Compound	System	Method	Remark	Stable charge state at the VBM of amorphous Hf0.5Zr0.5O2 [e]	Stable charge state with the Fermi level at the conduction band minimum of a-Hf0.5Zr0.5O2 [e]
interstitial hydrogen near the interface between amorphous Hf0.5Zr0.5O2 and the underlying amorphous SiO2	1.3 Å into the amorphous SiO2 from interface 1, bonded to 1 O at charge +1, bonded to 1 Si at charge -1	TASK	one site in one model; shallow levels aren't counted; its depth differs with its charge	1	-1